Task: estimate the ωB97M-V//ωB97X-D3(BJ) result for the Ru(CO)2⁻ + PH3 channel of dissociative attachment to Ru(CO)2(PH3) in the gas phase (remark: not checked against measurements).
Answer: thermodynamic threshold energy at 0 K 0.16 eV

Task: estimate the r2SCAN+rVV10 result for the coincidence interface of Ir(111) with Ti(0001) (matched at 16:13 surface cells, rotated by 13.9°, Ti strained by 2.7% and 2.7%) (remark: not checked against measurements; an idealized interface; the interface's composition is only metastable).
Answer: W_sep for cleavage within the Ir, interfacial Ir layer left on the interface 4.31 J/m^2